First-principles data

1. hydroxylated α-cristobalite SiO₂(101) (single silanols, 4.9 OH/nm²), N atom (in C12H29HfN3; bonded to 2 C and Hf; N-C 1.38 to 1.46 Å, N-Hf 2.10 Å) of the adsorbed product of the step O-Hf(NEt2)3* + H → O-Hf(NEt2)2(NEtCHMe)* + H2 (earlier: Hf(NEt2)4 binds at O-H and loses NEt2 as HNEt2), adsorbed at an areal density of 0.61/nm²: r2SCAN ΔSCF on r2SCAN+rVV10 geometries (remark: its lab check passed, but had no case like this; the product may have lower forms) core-level N 1s binding energy (from the vacuum level of the adsorbate-free surface, calibrated to one measured line) 403.28 eV
2. amorphous Si₃N₄ with areal densities of 4.3 × 10¹⁴ NH₂/cm² and 4.3 × 10¹⁴ NH/cm², surface N atom (bonded to 3 H and Si; donating an H bond to F, donating 2 H bonds to N; 0.9 Å below the adsorbate-free surface's top heavy atom) beside reacted MoF6 (split into F5Mo (on N) and F (on Si)), adsorbed at an areal density of 0.86/nm²: HSE06 ΔSCF on r2SCAN+rVV10 geometries (remark: its lab check passed, but had no case like this; one small patch, and a learned potential made the glass; the surface is metastable, as it has a lower form; other products may be lower) core-level N 1s binding energy (from the vacuum level of the adsorbate-free surface, calibrated to one measured line) 404.46 eV, core-level N 1s binding-energy shift (relative to the substrate's own line) 3.39 eV
3. Ru(0001), with a quarter layer of O in hcp hollows (2×2), N atom (in H4NSi3; bonded to 3 Si, and to 2 Ru of the surface) of reacted trisilylamine (split into H4NSi3 (on O and Ru) and 5 × H (on Ru)), coverage 0.99 per nm²: PBEsol ΔSCF on r2SCAN+rVV10 geometries (remark: its lab check passed, but had no case like this; other products may be lower) core-level N 1s binding energy (from the Fermi level, calibrated to one measured line) 397.58 eV
4. (101̄0)-oriented AlN whose outermost Al atoms each carry one NH₂ and whose outermost N atoms each carry one H, surface N atom (bonded to 2 H and Al; accepting 2 H bonds from N, donating an H bond to N; level with the surface's top heavy atom; one of 6 alike): r2SCAN ΔSCF on r2SCAN+rVV10 geometries (remark: its lab check passed, but had no case like this) core-level N 1s binding energy (from the vacuum level, calibrated to one measured line) 401.86 eV, core-level N 1s binding-energy shift (relative to the substrate's own line) 1.00 eV, initial-state part of the N 1s shift (relative to the substrate's own line) -0.10 eV, final-state (screening) part of the N 1s shift (relative to the substrate's own line) 1.10 eV
5. a-HfO₂ (6.7 OH/nm²), N atom (bonded to 2 C and Si, and to Hf of the surface) of intact adsorbed SiMe2(NMe2)2, adsorbed at an areal density of 0.84/nm²: HSE06 ΔSCF on r2SCAN+rVV10 geometries (remark: its lab check passed, but had no case like this; one small patch, and a learned potential made the glass) core-level N 1s binding energy (from the vacuum level of the adsorbate-free surface, calibrated to one measured line) 403.38 eV
6. p(2×2) asymmetric-dimer reconstruction of clean Si(100), N atom (bonded to 2 C and Ta, and to Si of the surface; N-C 1.49 to 1.50 Å, N-Ta 2.18 Å, N-surface Si 2.00 Å) of intact adsorbed Ta(NMe2)5, adsorbed at an areal density of 0.85/nm²: HSE06 ΔSCF on r2SCAN+rVV10 geometries (remark: its lab check passed, but had no case like this; partly dissociated, with a bond stretched by over 18%; at best metastable, as a reacted form is lower) core-level N 1s binding energy (from the vacuum level of the adsorbate-free surface, calibrated to one measured line) 405.58 eV
7. Mo(110), with half a layer of O in threefold hollows (2×1), N atom (in C6H18N3Ti; bonded to 2 C and Ti; one of 2 alike) of the adsorbed product of the step Ti(NMe2)4 → Ti(NMe2)3* + NMe2*, coverage 0.89 per nm²: PBEsol ΔSCF on r2SCAN+rVV10 geometries (remark: its lab check passed, but had no case like this; the product may have lower forms) core-level N 1s binding energy (from the Fermi level, calibrated to one measured line) 397.96 eV
8. pristine W(110), N atom (in C8H23N4Ti; bonded to 2 C and Ti, and to W of the surface; one of 3 alike) of reacted Ti(NMe2)4 (split into C8H23N4Ti (on W) and H (on W)), adsorbed at an areal density of 0.88/nm²: RPBE ΔSCF on r2SCAN+rVV10 geometries (remark: its lab check passed, but had no case like this; other products may be lower) core-level N 1s binding energy (from the Fermi level, calibrated to one measured line) 398.83 eV